First-principles data

1. gaseous BMe(OMe)2: PBE0-D3(BJ) B-C internuclear separation (center-ligand) 1.570 angstrom, B-O internuclear separation (center-ligand) 1.360 angstrom, IAO net atomic charge on the central boron atom 0.58 e, net atomic charge of the central boron atom by Bader partitioning 2.24 e
2. aqueous cleavage of the Si-C bond of Si(OH)3-C≡CH (a cluster model of a low-k film, as made or after a plasma) by HF2⁻, with 3 extra explicit water molecules and 1 M etchant, via an associative route: ωB97M-V/SMD//B3LYP-D4 (remark: this method missed its lab check; B3LYP-D4 and ωB97M-V disagree, so the saddle may be misplaced) Gibbs energy of activation at 25 °C taken as the largest increase from the reactants or any preceding minimum 54.1 kJ/mol, log10 of the per-bond transition state theory rate in s⁻¹ at 25 °C in 1 M etchant 3.3, log10 of the dilute-limit bimolecular TST rate constant per bond in M⁻¹ s⁻¹ at 25 °C 3.3
3. a-InGaZnO₄ (low density, 5.24 g/cc), In atom (neighbours O at 2.10, 2.14, 2.16, 2.18 and 2.18 Å; nearest metal Ga at 3.36 Å; 3.1 Å from the defect) at interstitial H (charge 0; as H on metal; nearest metals In at 2.3 Å, Ga at 3.1 Å, In at 3.1 Å, Zn at 3.2 Å and In at 3.2 Å): HSE06 on r²SCAN geometries (remark: a learned potential made the glass; this form is never the stable one in HSE06) local s spin magnetization inside the PAW sphere -0.001 electrons, atomic p spin population (PAW sphere) -0.001 electrons, l = 2 spin population in the atom's PAW augmentation sphere 0.000 electrons
4. gas-phase reaction e + CH₂FCH₂F → CH₂FCH₂ + F⁺ + 2e, parent molecule: 1,2-difluoroethane: r²SCAN-D4//ωB97X-D3(BJ) thermodynamic threshold energy at 0 K 22.11 eV
5. ScCl3 (space group R-3): r²SCAN+rVV10//rev-vdW-DF2 (remark: not checked against measurements; has imaginary modes; counts from a magnetic state of an element, which rev-vdW-DF2 finds nonmagnetic) E_form -2.5 eV atom⁻¹; vs experimental value: formation enthalpy -925.7 kJ/mol, or -2.3986 eV/atom
6. gaseous AlCl3(AsH3), name: (arsine)trichloroaluminium: B2GP-PLYP-D3(BJ)//ωB97X-D3(BJ) (remark: not checked against measurements) IE_v 10.88 eV, adiabatic electron affinity Eea 0.84 eV, anion vertical electron detachment energy (VEDE) 2.35 eV
7. bare C54 TiSi₂(001) surface, reaction MoCl5 → MoCl5* (between the inhibitors) at a full inhibitor layer of butylphosphonic acid (bound by BuPO3H2 → PC4H10O3* + H*; 3.8 per nm²), supercell area 1.57 nm², p_gas = 10 Pa: transition-state theory on optB88-vdW//r²SCAN+rVV10 (remark: not checked against measurements; each molecule is taken to wait as the bound ion; from a constrained structure, not a true saddle; the adsorbed precursor is ionized, so this holds only at about one per cell; the slab has a lower form; the top may be a constrained point on the way into the layer; with estimated vibrations) log10 k_fwd (k_fwd in s⁻¹, adsorbed reactant) at 400 °C 9.2
8. the aqueous cleavage of the Si-Si bond of SiH3-SiH3 (a cluster model of silicon) by water, 3 further explicit waters, in pure water, direct path with no adduct: LC-ωPBE-D3(BJ)/SMD//B3LYP-D4 (remark: this method missed its lab check; in ωB97M-V/SMD it lies below a neighboring minimum, so is no barrier from that side) ΔG(separated reactants → TS2) at 25 °C with 2 H transfers in TS2 118.6 kJ/mol
9. the second transition state in the aqueous cleavage of the Zr-N bond of ZrF3-NHZr(OH)3 (a cluster model of the oxidised surface of a nitride of Zr) by HF2⁻, 3 further explicit waters, etchant at 1 mol/L, a path on which the metal first binds the new group; at this point: Zr-F forms: ωB97M-V/SMD//B3LYP-D4 Zr(central)–N(leaving) Wiberg index 0.60, IAO net charge q(Zr) of the central atom 1.94 e, IAO atomic charge on the departing N atom -0.98 e, Wiberg index of the developing Zr···F bond 0.04
10. gas-phase dissociative electron attachment e⁻ + ZnH(OiPr) → Zn(OiPr)⁻ + H: ωB97M-V//ωB97X-D3(BJ) (remark: not checked against measurements) thermodynamic threshold energy at 0 K 1.74 eV
11. an O vacancy near the interface of amorphous HfO2 on amorphous In2O3, 2.0 Å into the amorphous HfO2 from interface 1, total charge +2, reaction: H in the O vacancy + H on a nearby anion → the vacancy + H2: HSE (remark: one path at one site in one model; the H2 is bound to the site; not checked against measurements) forward activation energy 1.03 eV
12. Cu (space group Fm-3m), freestanding [110]-oriented nanowire, 0.76 nm in diameter,, 10 atoms/cell, 300 K, I ∥ wire axis: RPBE on rescaled r²SCAN geometries (remark: not checked against measurements) ballistic conductance 8.00 G₀, ballistic Landauer conductance per cross-sectional area G/A 1.30 ×10¹⁵ S/m², (G_bal/A)/(G_bal/A)_bulk 1.16, conductivity relative to bulk at the same constant relaxation time 1.11
13. bulk solid AlF₃ (space group R-3c), etch reaction AlF3(s) + 2 HI(g) → AlFI2(g) + 2 HF(g): HSE06-D3(BJ)//r²SCAN+rVV10 (remark: only r2SCAN+rVV10 has a lab check's verdict) overall ΔE per removed atom 3.54 eV
14. amorphous Ga-Zn oxide (Ga:Zn = 2:1), O atom (bonded to 3 Ga at 1.82 to 2.06 Å), defect-free, quenched sample 1: LAK on r²SCAN geometries (remark: such values missed their lab check; a learned potential made the glass) NQCC C_Q for ¹⁷O 4.98 MHz
15. α-cristobalite SiO2(101) with 4.9 F per nm², ligand transfer F* + AlCl(CH3)2 → CH3* + AlFCl(CH3), which hands CH3 to a top Si atom (originally bonded to 3 O and 1 F), 1.63 nm² cell: transition-state theory on rev-vdW-DF2//r²SCAN+rVV10 (remark: r2SCAN+rVV10 missed its lab check on barriers; a higher saddle may lie on the way) log10 of the pseudo-first-order rate constant in s⁻¹ per free site, from the gas at 1 Torr and 150 °C -6.1, log10 of the pseudo-first-order rate constant in s⁻¹ per free site, from the gas at 1 Torr and 250 °C -5.1, log10 of the pseudo-first-order rate constant in s⁻¹ per free site, from the gas at 1 Torr and 350 °C -4.4, log10(k/s⁻¹) from the adsorbed state at 150 °C 1.5, log10(k/s⁻¹) from the adsorbed state at 250 °C 3.4, log10(k/s⁻¹) from the adsorbed state at 350 °C 4.6
16. the reaction BH2N(C(CH3)(NCH(CH3)2))(CH(CH3)2)* → iPr-amd* + BH2* on Co(0001), iPr-amd: N,N'-diisopropylacetamidinate: optB88-vdW//rev-vdW-DF2 (remark: the same calculation in rev-vdW-DF2 missed its lab check) activation barrier relative to the adsorbed reactant 0.96 eV, transition-state energy referenced to the vapor-phase reactant -1.32 eV
17. beta-Si₃N₄, pair made of substitutional B on the Si site and a Si antisite on the N site, most stable configuration of each charge state: r²SCAN (remark: the supercell may bias an open shell's anisotropy; not checked against measurements) minimum eigenvalue of the elastic dipole tensor P(q = +1), electron chemical potential at the VBM (positive for a defect that expands the host) -11.3 eV, intermediate principal value of the elastic dipole tensor (positive = expansive) for charge state +1, Fermi level at the VBM 18.3 eV, maximum eigenvalue of the elastic dipole tensor Pij for q = +1 and EF = E_VBM (positive = expansive) 22.0 eV
18. gaseous AuCl(NMe3): PBE0-D3(BJ) molecular dipole moment 8.70 D, E_HOMO -6.82 eV, calculated HOMO-LUMO energy gap 6.21 eV, E_ZPE 328.0 kJ/mol, S° at T = 298 K 378 J/(mol K), harmonic vibrational frequency of the most intense IR band 3022 cm⁻¹
19. dissociation of adsorbed SiH₂Br₂ into SiHBr₂* and H* on Si-terminated NbSi₂(10-12): rev-vdW-DF2 (remark: not checked against measurements) ΔE_rxn (species adsorbed separately) -0.41 eV
20. Ga(tBu)3 adsorbed on hydroxylated α-Al2O3(0001), with 15.3 bridging OH per nm², coverage 0.73 per nm², intact: r²SCAN+rVV10 shortest adsorbate-surface H(ads)···O(surf) contact (non-bonded) 2.23 angstrom, largest change in gallium-carbon bond length on adsorption 0.014 angstrom
21. Y₂Pt (space group Pnma), structure optimized with r2SCAN, axes chosen so that c > a > b: r²SCAN G/A (ballistic) across (111) 0.386 ×10¹⁵ S/m²
22. cubic diamond (C), Ru on a lattice site, M_tot = 0 μ_B at q = 0, M_tot = 1 μ_B at q = -1: HISS (remark: such barriers missed their lab check, and real ones can be far lower) Marcus electron-capture barrier, q = 0 0.07 eV
23. elementary step CH₃CHCH₂* → CH₂CHCH₂* + H* on the Ni-terminated (100) surface of δ-Ni₂Si (axes b < a < c): harmonic transition-state theory on rev-vdW-DF2 (remark: this method missed its lab check on barriers) log10(kf/s⁻¹) at 200 °C 6.7, log10(kf/s⁻¹) at 300 °C 7.7, log10(kf/s⁻¹) at 400 °C 8.4, 300 °C reverse rate constant per site at unit coverages, log10(k/s⁻¹) 8.8, reactive sticking coefficient at 300 °C (log10) 0.0
24. pair of neutral Li and N atoms in vacuum, most stable electronic state found, E = 0 for the dissociated atoms: scalar-relativistic LDA (remark: not checked against measurements) interaction energy ΔE_int at 0.25 Å 365.4 eV, interaction energy ΔE_int at 0.3 Å 240.7 eV, interaction energy ΔE_int at 0.35 Å 163.0 eV, interaction energy ΔE_int at 0.4 Å 113.2 eV, interaction energy ΔE_int at 0.45 Å 80.52 eV, interaction energy ΔE_int at 0.5 Å 58.72 eV